Crystal & Symmetry & System & Method & Remark & Result \\
\hline
hexagonal Y3Sc3AuSi2 & P-62m, #189 & - & PBEsol & - & lowest zone-centre optic mode frequency (negative when imaginary) 66.90 cm^-1 \\
orthorhombic ZnHOF & Pmn21, #31 & - & evGW0@r2SCAN & - & computed smallest valence-to-conduction band gap at the same k-point 6.267 eV \\
hexagonal Sr2AgCuAs2 & P-6m2, #187 & - & r2SCAN0 & - & volume 23.6 Å^3/atom \\
orthorhombic TaW3Mo4 & Pmmm, #47 & (100) in-plane biaxial strain of +1.5% & PBEsol & - & near-Fermi-level density of states (DOS, window half-width ≈ 0.2 eV) 0.551 states/eV per atom; average of the two in-plane principal stresses (tension taken as positive) 7.979 GPa \\
Mg3Zn5O8 & P3m1 & - & HSE03 & - & computed energy band gap 2.81 eV \\
GaAl2N2Sb & P21 & - & r2SCAN & - & computed energy band gap 0.97 eV \\
orthorhombic Cs2Ag2Si3C & Pmm2, #25 & - & r2SCAN & doubtful & hole effective mass (harmonic mean over directions) 1.311 m_0 \\
tetragonal InAl2N3 & I-4m2, #119 & - & revPBE0 & - & computed energy band gap 3.67 eV \\
AlB2-type hafnium diboride & - & - & PBEsol & - & c-axis resistivity scaling figure of merit (ρ0λ) 23.12 10⁻¹⁶ Ω m² \\
rhombohedral NiGaSb & R-3m, #166 & - & HISS+SOC & - & near-Fermi-level density of states (DOS, window half-width ≈ 0.2 eV) 0.304 states/eV per atom \\
rhombohedral SbCrF6 & R-3, #148 & - & PBEsol & - & lowest zone-centre optic mode frequency (negative when imaginary) 91.02 cm^-1 \\
cubic HfNi4Au & F-43m, #216 & - & PET-OMat-S (machine-learned potential) & - & incompressibility 191 GPa \\
tetragonal InAl4P5 & I-4, #82 & - & PBEsol & - & volume 21.3 Å^3/atom \\
trigonal BaSrAg2As2 & P-3m1, #164 & - & HSE06 & - & computed energy band gap 0.52 eV \\
rhombohedral SnGe3S2Se2 & R3m, #160 & (0001) in-plane biaxial strain of -1% & HSE06 & doubtful: it relaxed to a cell whose proportions differ from the given one's by over 8% & ΔE vs. the undeformed cell 0.961 meV atom⁻¹; average of the two in-plane principal stresses (tension taken as positive) -0.621 GPa \\
Au2Cu2SnSb & I4mm & -1% biaxial strain in the (001) plane & HSE06 & - & computed energy band gap 0.00 eV \\